Computed values

HSE gives La<sub>2</sub>TeI<sub>4</sub> (P2<sub>1</sub>/m, #11) a computed smallest direct gap of 2.17 eV.
r²SCAN predicts that CdK<sub>2</sub>O<sub>2</sub> (Ibam, #72) has a volumetric mass density of 3.83 g/cm³, an energy above the lowest-energy combination of other phases of 26 meV/atom and an E<sub>coh</sub> of 2.96 eV/atom.
r2SCAN+U gives cobalt orthoborate (C2, #5) a largest local moment of 2.63 Bohr magnetons, a μ<sub>0M</sub> of 0.00 T and an energy advantage of parallel spin alignment over the best alternative arrangement of -10 meV per magnetic atom.
r2SCAN+U predicts that FeCoCa<sub>2</sub>O<sub>6</sub> (P2<sub>1</sub>/c, #14) has a volumetric mass density of 4.54 g/cm³, an energy above the lowest-energy combination of other phases of 44 meV/atom and an electronic density of states at the Fermi level N(E<sub>F</sub>) of 0.02 per eV per atom.
r2SCAN+rVV10 predicts that OsTiSb (P4/nmm, #129) has a volumetric mass density of 10.99 g/cm³, an energy above the lowest-energy combination of other phases of 209 meV/atom, an E<sub>coh</sub> of 5.76 eV/atom and an electronic density of states at the Fermi level N(E<sub>F</sub>) of 0.49 per eV per atom.
HSEsol gives Bi<sub>2</sub>CsBr<sub>7</sub> (P4<sub>2</sub>/m, #84) a computed smallest direct gap of 3.89 eV, a bandgap calculated with spin–orbit coupling (SOC) of 3.23 eV, a volumetric mass density of 4.20 g/cm³ and an energy above the lowest-energy combination of other phases of 108 meV/atom.
r²SCAN predicts that Be<sub>5</sub>Fe (F-43m, #216) has an E<sub>form</sub> of -0.04 eV/atom.
r²SCAN predicts that delafossite silver chromite (R-3m, #166) has an E<sub>form</sub> of -1.67 eV/atom.
GGA-PBE gives PaB4 (P4/mbm) a magnetic moment per atom of 0.00 μ_B/atom.
GGA-PBE gives LuSbO<sub>4</sub> (P2<sub>1</sub>/c, #14) a volumetric mass density of 7.60 g/cm³, an energy above the lowest-energy combination of other phases of 26 meV/atom and an E<sub>coh</sub> of 5.51 eV/atom.
r²SCAN gives Ga<sub>3</sub>Sc<sub>5</sub> (I4/mcm, #140) a largest local moment of 0.10 Bohr magnetons, a μ<sub>0M</sub> of 0.06 T, a Fermi-level spin polarization magnitude of 5 % and an energy advantage of parallel spin alignment over the best alternative arrangement of 2 meV per magnetic atom.
r²SCAN predicts that ZnCu<sub>2</sub>Na<sub>2</sub>Te<sub>3</sub> (P6<sub>3</sub>mc, #186) has a volumetric mass density of 5.14 g/cm³, an energy above the lowest-energy combination of other phases of 35 meV/atom and an E<sub>coh</sub> of 2.85 eV/atom.
r2SCAN+U+rVV10 gives VKCl<sub>3</sub> (Pnma, #62) an E<sub>form</sub> of -1.88 eV/atom. Experiment gives VKCl3 (phase not stated) a formation enthalpy of -235.1 kcal/mol.
r²SCAN gives Cs3Pd3Tl4 (R-3m) an E<sub>form</sub> of -0.05 eV/atom.
r2SCAN+D4 gives antimony oxysulfide (Pnma, #62) a volumetric mass density of 4.59 g/cm³ and an energy above the lowest-energy combination of other phases of 65 meV/atom. As measured, Sb2OS2 (kermesite, P-1) has a density of 4.68 g/cm³.
r²SCAN gives Fe<sub>2</sub>Pa<sub>3</sub> (R-3, #148) a computed E<sub>gap</sub> of 0.00 eV.
r2SCAN+rVV10 gives LiH2PO2 (C2/m) an E<sub>exf</sub> of 10.3 meV Å⁻², an isolated-layer ionization energy IE (work function if metallic) of 6.60 eV, a 2D magnetization M<sub>2D</sub> of a freestanding layer of 0 μB per nm², a computed difference between the minimum direct gap and the fundamental band gap of the freestanding monolayer of 0.00 eV and a computed band gap increase from bulk to freestanding monolayer of 0.48 eV.
r²SCAN gives OsLi<sub>2</sub>Si<sub>3</sub> (P6<sub>3</sub>/mmc, #194) a magnetic moment per atom of 0.00 μ_B/atom.
r2SCAN+U gives CrP2O6 (C2/c) a volumetric mass density of 3.02 g/cm³ and an energy above the lowest-energy combination of other phases of 51 meV/atom.
diffusion Monte Carlo on cohesion (with LDA's fixed nodes) gives PbSb2O6-type calcium metaantimonate a DMC atomization energy per atom of 4.83 eV/atom.
r²SCAN gives Y3Rh2Si3 (Cmcm) a magnetic moment per atom of 0.00 μ_B/atom.
r²SCAN gives Mn<sub>2</sub>Li<sub>3</sub>GeP (P4mm, #99) a spin polarisation of the current along its most favourable direction of 0.0 %, a maximal altermagnetic spin-splitting energy of 0.00 eV, an avg. altermagnetic splitting ΔE<sub>avg</sub> of 0.000 eV and an altermagnetic (AM) stabilisation energy ΔE = min(E<sub>non</sub>-AM) − min(E<sub>AM</sub>) of -7.5 meV per magnetic atom.
r²SCAN predicts that Ruddlesden–Popper V<sub>2</sub>Sr<sub>3</sub>O<sub>7</sub> (I4/mmm, #139) has a volume per atom of 12.4 A^3/atom.
r²SCAN gives ZnMgSeS (P3m1, #156) an E<sub>form</sub> of -1.24 eV/atom.